Calculated properties

Within DFT-r2SCAN, a Si dangling bond (backed by two Si and one Ge) with added H near the interface of SiO2 on Si0.75Ge0.25(110) strained to Si (Si<sub>0.75</sub>Ge<sub>0.25</sub> side of interface 2, d = 0.9 Å) (remark: one site in one model; shallow levels aren't counted; a lower structure may be missing) is found to have a stable charge across the gap of Si0.75Ge0.25 of 0.00 e.
a Si dangling bond (backed by two Ge and one O) with Sb in place of the Si near the interface of HfO2/SiO2 on Si0.75Ge0.25(001) strained to Si (Si<sub>0.75</sub>Ge<sub>0.25</sub> side of interface 4, the lower (001) face of Si<sub>0.75</sub>Ge<sub>0.25</sub> against SiO<sub>2</sub>, 0.4 Å in) was studied in HISS (remark: one site in one model; shallow levels aren't counted), where its stable charge across the gap of Si0.75Ge0.25 equals 0.00 e.